Simulation summary

crystal & space group & theory & result \\
\hline
KPu(AsO4)2 & C2/m & DFT-r2SCAN & effective mass of holes in the b direction 1.8 m_0; hole effective mass along a* 3.1 m_0 \\
BaInRh & Pnma & DFT-r2SCAN & Rh–In nearest-neighbor distance 2.79 angstrom; Ba–Rh nearest-neighbor distance 3.17 angstrom \\
FeMn₃N & Cmmm & DFT-r2SCAN & ⟨q_Bader⟩(Mn) 0.62 e; ⟨q_Bader⟩(Fe) -0.24 e; ⟨q_Bader⟩(N) -1.63 e \\
Ba₂GeTe₅ & Pnma & r2SCAN+rVV10 & Fermi-level density of states 0.13 per eV per atom \\